Computed values

| Formula | System | Method | Remark | Result |
|---|---|---|---|---|
| aqueous conversion of [Ba(C6H6O7)(H2O)8] (distorted bicapped square antiprismatic, singlet, ligand bound by 1 alcohol OH and 1 carboxyl O, protonated at carboxyl O and coordinated alcohol O) to [Ba(C6H6O7)(H2O)7] (capped square antiprismatic, singlet, ligand bound by 2 carboxyl O, protonated at alcohol O and carboxyl O) | balanced by liquid water; ligand, in any protonation state: citrate | r2SCAN-D4/SMD//B3LYP-D4 with no outer waters | not checked against measurements | ΔG°(25 °C) -22.6 kJ/mol |
| bare InP(110) | surface P atom (bonded to H and 3 In; 0.4 Å below the adsorbate-free surface's top heavy atom) beside the adsorbed product of the step H2O → OH* + H* (H2O dissociates at a bond to H), coverage 0.68 per nm² | HSE06 ΔSCF on r2SCAN+rVV10 geometries | its lab check passed, but had no case like this; the product may have lower forms | binding energy Eb of the phosphorus 2p3/2 level with respect to the vacuum level of the surface without adsorbates (calibrated to one measured line) 134.05 eV; P 2p3/2 core-level shift with respect to the substrate line 0.71 eV |
| α-cristobalite SiO2(101) with 4.9 single silanols per nm² | band of the C-H stretch of CH3 bonded to N (mixed with the antisymmetric C-H stretch of CH3 bonded to N; the higher in wavenumber of 2 such; one mode per cell) at the reacting site after the step La-O-H* + Hf(NMe2)4 → La-O-Hf(NMe2)3* + HNMe2 (earlier: LaCp3 binds at O-H and loses Cp as CpH, then H2O replaces the grafted group's Cp with OH, releasing CpH (twice)), 1.6 nm² cell | rev-vdW-DF2 | not checked against measurements; other bonds also changed, which the equation doesn't show; the product may have lower forms | IR intensity per cell with the field normal to the surface 56 km/mol |
| a single Sn adatom at an A step (with a square microfacet) of Ag(111) | - | transition-state theory on RPBE with r2SCAN+rVV10's prefactor | the same calculation in r2SCAN+rVV10 missed its lab check on barriers | Γ_edge per path for hops along the step foot at 25 °C 5e+07 s⁻¹; Γ_edge per path for hops along the step foot at 100 °C 4.3e+08 s⁻¹; Γ_edge per path for hops along the step foot at 250 °C 4.9e+09 s⁻¹; Γ_edge per path for hops along the step foot at 400 °C 1.9e+10 s⁻¹ |
| single Na adatom on clean NiSi(010) (Pnma setting with b as the shortest axis) | - | r2SCAN+rVV10 | this method missed its lab check on barriers; the thin slab distorts; the surface is metastable, as it has a lower form | Ea for hopping along the fast-diffusion direction 0.213 eV |
| transition state for the gas-phase ligand-exchange reaction TiBr4 + TiCl4 → TiBr3Cl + TiBrCl3 | singlet PES, step 2/2 | ωB97X-D3(BJ) | - | Ti–Br distance (bond broken in the reaction) 3.08 Å; Mayer bond order (MBO) of the Ti–Br bond cleaved during the reaction 0.20; Ti–Cl distance (bond broken in the reaction) 2.99 Å; Mayer bond order (MBO) of the Ti–Cl bond cleaved during the reaction 0.19; titanium–chlorine distance for the bond that the reaction forms 2.21 Å; Mayer bond index of the Ti-Cl bond that the reaction creates 1.01 |
| clean Mo(110) | band of the Mo-F stretch of F bonded to Mo and W (one mode per cell) at the reacting site before the step WF4* → WF3* + F* (earlier: WF6 dissociates at its bond to F, then the fragment gives F to the face), computational cell 1.1 nm² in area | DFT-PBEsol | such values missed their lab check in r2SCAN+rVV10 | ω_harm 347 cm^-1 |
| aqueous-phase HF2⁻ attack cleaving the Zr–N linkage of the ZrF3-NH2 cluster representing an oxidized zirconium nitride surface | 3 additional explicit waters, etchant concentration 1 mol/L, via initial coordination of the entering group to the metal | ωB97M-V/SMD//B3LYP-D4 | this method missed its lab check; the change with temperature is unreliable; the metal has fewer neighbors than in many solids, so may react far more easily than its film; the metal may hold too few waters; ωB97M-V's barriers on metals are below measured ones | Gibbs free energy barrier at 80 °C (largest rise from the reactants or any preceding minimum) 43.7 kJ/mol; common logarithm of the transition-state theory (TST) rate per bond per second in 1 molar etchant at 80 °C 6.4 |
| interstitial O near the interface of Al2O3 on cation-terminated In0.5Ga0.5As(001) | 9.0 Å into the In0.5Ga0.5As from interface 2, the lower cation-terminated (001) face of In0.5Ga0.5As against Al2O3, bonded to 1 As + 1 Ga at charge 0, bonded to 2 Ga + 2 In at charge -2 | DFT-r2SCAN | one site in one model; shallow levels aren't counted | lowest-energy charge state over the entire In0.5Ga0.5As bandgap 0.00 e |
| one Ta atom on free-standing pristine monolayer MoS2 in the 1H phase, under 4% biaxial tension | - | r2SCAN+rVV10 | this method missed its lab check | binding strength at the deepest site, measured from the isolated atom (positive if bound) 5.53 eV; ΔE at the most stable site vs. bulk Ta 2.78 eV |
| m-zirconia | yttrium–fluorine complex (YZr–FO), charge +1, spin 1/2, on the O site with 3 Zr at a mean 2.09 Å, about C1 symmetry, nucleus: O with 2 Zr at 2.16 to 2.18 Å and 1 Y at 2.40 Å, with the most spin | DFT-HSE06 | - | atomic p spin population ρp (PAW sphere) 0.643 electrons |
| amorphous In-Ga-Zn oxide (In:Ga:Zn = 1:4:1) | O atom (bonded to 1 In, 2 Ga and 1 Zn; to 1 In and 2 Ga without the defect; 3.83 Å from the defect) at an O vacancy holding one H (charge -1; as H on metal; the missing O was bonded to 1 In and 2 Ga; nearest metals In at 1.7 Å, Ga at 1.9 Å, Ga at 1.9 Å, Ga at 3.2 Å and Ga at 3.6 Å) | DFT-r2SCAN | such values missed their lab check; a learned potential made the glass; metals trap two of the electrons, and in HSE06 such forms are almost never as stable as charge +1 | ¹⁷O quadrupolar coupling constant C_Q 4.26 MHz; quadrupolar asymmetry parameter ηQ 0.67 |